With PBE0-D3(BJ)/SMD//B3LYP-D4, we obtain for the aqueous cleavage of the Si-Cl bond of Si(SiH3)3-Cl (a cluster model of silicon after a halogen's etch) by HO2⁻ (keeping its O-O bond) (microsolvated by 3 extra waters, 1 mol/L etchant, associative route) (remark: this method missed its lab check) a Gibbs energy of the addition intermediate at 25 °C measured from the isolated reactants of -47.9 kJ/mol.
With r2SCAN-D4/SMD//B3LYP-D4, we obtain for the aqueous cleavage of the Ge-O bond of Ge(OH)3-OH by F⁻ (3 further explicit waters, etchant at 1 mol/L, associative path) (remark: this method missed its lab check) a Gibbs energy of the addition intermediate at 25 °C measured from the isolated reactants of 2.9 kJ/mol, a G(TS2) − ΣG(isolated reactants) for Ge–O bond breaking with 2 H transfers at 25 °C of 54.3 kJ/mol and a product-complex free energy at 25 °C, referenced to the free reactants of 32.5 kJ/mol.
Calculations on the aqueous cleavage of the Si-Si bond of Si(OH)3-SiH3 (a cluster model of silicon) by water (helped by H3PO4) (3 further explicit waters, etchant at 1 mol/L, associative path) with r2SCAN-D4/SMD//B3LYP-D4 (remark: this method missed its lab check) yield a Gibbs energy of the addition intermediate at 25 °C measured from the isolated reactants of 58.7 kJ/mol.
Calculations on Si–Br bond cleavage by F⁻ in Si(SiH<sub>3</sub>)<sub>3</sub>–Br (a cluster model of halogen-etched silicon) in aqueous solution (microsolvated by 4 extra waters, 1 mol/L etchant, associative route) with PBE0-D3(BJ)/SMD//B3LYP-D4 (remark: this method missed its lab check) yield a Gibbs energy of the addition intermediate at 25 °C measured from the isolated reactants of -28.4 kJ/mol and a product-complex free energy at 25 °C, referenced to the free reactants of -33.7 kJ/mol.
With PBE0-D3(BJ)/SMD//B3LYP-D4, we obtain for the breaking of the Y-O bond in a cluster model of Y<sub>2</sub>O<sub>3</sub>, YF<sub>2</sub>(H<sub>2</sub>O)-OY(OH)<sub>2</sub>(H<sub>2</sub>O), on reaction with HF in the aqueous phase (pathway with the entering group first bound to the metal, at 1 M etchant with 3 more explicit waters) (remark: this method missed its lab check; includes the metal's uptake of water; the metal may hold too few waters; forms with a further bridge, which can be much lower, were left out) a ΔG(separated reactants → intermediate) at 25 °C, with the bond still intact and a new ligand other than water on the metal of -102.3 kJ/mol and a Gibbs free energy change ΔG on going from the separated reactants to the second TS (Y–O scission) at 25 °C of -77.8 kJ/mol.
With r2SCAN-D4/SMD//B3LYP-D4, we obtain for the splitting of the B–O bond of BF<sub>2</sub>-OSi(OH)<sub>3</sub> (a molecular model of borosilicate glass) on reaction with H<sub>3</sub>PO<sub>4</sub> in water (microsolvated by 3 extra waters, 1 mol/L etchant, associative route) (remark: this method missed its lab check) a Gibbs energy of the addition intermediate at 25 °C measured from the isolated reactants of -40.4 kJ/mol.
With ωB97M-V/C-PCM//B3LYP-D4, we obtain for neutral Ga–As bond hydrolysis in Ga(OH)<sub>2</sub>(H<sub>2</sub>O)–AsH<sub>2</sub> (GaAs cluster model) in water (hydrolysis in pure H₂O, 4 explicit waters in addition to the reactants) (remark: this method missed its lab check; includes the metal's uptake of water; the metal may hold too few waters) a G(intermediate) − G(separated reactants) at 25 °C (bond intact, no new metal-bound group other than water) of 16.9 kJ/mol.